DFT results

## PbRuTeO6 (P312), at 10 GPa
MACE-MPA-0 (machine-learned potential) results
softest optical mode frequency at q = 0 (negative if unstable): 76.64 cm⁻¹

## Si3CSn2 (No. 44), ε_biax = +1.5% in the (100) plane
rVV10 results
density of electronic states g(E) within roughly 0.2 eV on either side of the Fermi level: 0.180 states/eV per atom

## ZrTi2N3 (No. 123)
DFT-r2SCAN results
volume: 10.5 A^3/atom

## HfSn2O6 (No. 8)
MACE-MPA-0 (machine-learned potential) results
volume: 13.5 A^3/atom

## WOCl4 (No. 79), ε_biax = -1% in the (001) plane
rVV10 results
remark: without LO-TO splitting
highest optical phonon frequency at Γ: 776 cm⁻¹

## MgIn2Te4 (P-42m)
DFT-PBEsol results
elastic constant C13: 20.00 GPa
elastic constant C33: 33.10 GPa
elastic constant C44: 17.61 GPa
ν_VRH: 0.286
polycrystalline longitudinal sound velocity: 2.934 km/s
polycrystalline shear wave velocity: 1.607 km/s

## Sr2AuGe (No. 38)
PET-OMAD-S (machine-learned potential) results
remark: without LO-TO splitting
highest optical phonon frequency at Γ: 178 cm⁻¹

## BaSrMn2Sn2Sb2 (No. 38)
DFT-PBEsol results
bulk elastic modulus: 51 GPa

## MgZnSe2 (No. 166), ε_biax = +2% in the (0001) plane
DFT-HSE06 results
computed minimum direct band gap: 1.459 eV

## CdAlInO4 (No. 74)
mBEEF results
volume: 12.2 A^3/atom

## BaSiSe3 (No. 12)
PET-MAD-S 1.6 (machine-learned potential) results
volume: 29.2 A^3/atom

## Au2POF5 (Imm2), on the lattice of Ag2POF5
DFT-PBEsol results
computed band gap: 0.86 eV

## RbKHgTe (No. 216)
DFT-HSE06 results
E_f: -0.83 eV atom⁻¹

## Al4HfTiO10 (Amm2)
PBE0-1/3 results
computed band gap: 6.67 eV

## Ba3PtO4 (I4/mmm), +0.5% biaxial strain in the (001) plane
DFT-r2SCAN results
strain-induced change in total energy: 0.855 meV/atom
average in-plane stress (tensile positive): 1.504 GPa

## Al3P2Sb (Cm)
DFT-r2SCAN results
mass density: 3.152 g cm⁻³
mean distance to the closest neighbouring atom: 2.419 Å
lattice parameter a: 17.57 Å
b lattice parameter: 4.034 Å
cell length c: 8.091 Å
conventional unit cell angle β: 103.5 deg

## Co2RhNi3Mg6 (No. 71), ε_biax = +2% in the (001) plane
DFT-r2SCAN results
remark: without LO-TO splitting
highest optical phonon frequency at Γ: 335 cm⁻¹

## InAs (No. 205)
DFT-r2SCAN results
mass density: 6.038 g cm⁻³
mean distance to the closest neighbouring atom: 2.617 Å
lattice parameter a: 7.474 Å
mean distance between the indium site and the 4 closest atoms: 2.674 Å
experimental value: InAs (F-43m): density 5.66 g/cm³ (given as specific gravity)

## 2H-InCuO2
PET-OMAD-S+D3(BJ) (machine-learned potential) results
κl,avg (300 K): 13.17 W m⁻¹ K⁻¹
300 K lattice thermal conductivity (LTC) transverse to the c axis: 12.44 W m⁻¹ K⁻¹
κL along the c axis at 300 K: 14.63 W m⁻¹ K⁻¹
isotopically pure lattice thermal conductivity κ_pure at 300 K, averaged over x, y and z: 13.29 W m⁻¹ K⁻¹

## Si4GeSn3 (No. 3), uniaxial strain ε = -1.2% along [001]
HSE12s results
computed minimum direct band gap: 0.246 eV
strain-induced change in total energy: 1.027 meV/atom
applied uniaxial stress (σ > 0 for tension): -1.068 GPa

## Heusler HfPd2Sn (Fm-3m)
DFT-HSE06 results
bulk elastic modulus: 162 GPa

## Zr3Ta2AlC2 (No. 156)
DFT-r2SCAN results
E_f: -0.55 eV atom⁻¹

## TaW (No. 65)
AM05 results
density of electronic states g(E) within roughly 0.2 eV on either side of the Fermi level: 0.755 states/eV per atom
⟨vF⟩: 6.379 10⁵ m/s

## Sn4Ge7Si (No. 156), ε_biax = -3% in the (0001) plane
DFT-r2SCAN results
computed band gap: 0.00 eV

## Hf2NbSn (P4/mmm)
rSCAN results
computed band gap: 0.00 eV

## half-Heusler TiIrSb
DFT (LDA) results
electron band mass: 0.63 m0

## Hf3ZrC2N2 (No. 123)
DFT (LDA) results
volume: 11.7 A^3/atom

## Zr3Ti (No. 221)
DFT-PBEsol results
density of electronic states g(E) within roughly 0.4 eV on either side of the Fermi level: 1.516 states/eV per atom
highest phonon frequency at q = 0 for the cell used in the calculation: 199.7 cm⁻¹
alloy formation energy referenced to the Fm-3m phases of zirconium and titanium: 27.95 meV/atom

## chalcopyrite ZnSnSb2, uniaxial strain ε = -2% along [110]
SOGGA results
softest optical mode frequency at q = 0 (negative if unstable): 37.59 cm⁻¹

## Mg3BN3 (No. 123)
DFT (LDA) results
remark: without LO-TO splitting
highest optical phonon frequency at Γ: 1774 cm⁻¹

## InGa2AlP4 (No. 82)
DFT-r2SCAN results
volume: 21.6 A^3/atom

## Mg2SSe (No. 166)
DFT-r2SCAN results
volume: 18.9 A^3/atom